Computed values

Q: What does HSEsol give for CrNbSi(10-10) surface (P-62m, hexagonal) (11.4 Å thick layer) (remark: doubtful)?
A: The work function is 4.1 eV.